{"formula": "a-InGaZnO4", "case": "Zn atom (with a share of the trapped electrons; neighbours O at 1.94, 2.02 and 2.11 Å; nearest metal Ga at 2.58 Å; 1.56 Å from the defect) at an O vacancy holding one H (charge -1; as H on metal; the missing O was bonded to 1 In and 2 Ga; nearest metals Ga at 1.5 Å, Zn at 1.6 Å, Zn at 2.3 Å, Ga at 2.5 Å and Ga at 3.0 Å)", "xc": "r2SCAN", "remark": "a learned potential made the glass; metals trap two of the electrons, and in HSE06 such forms are almost never as stable as charge +1", "gain of s electrons in the atom's sphere (relative to the same atom without the defect)": 0.08}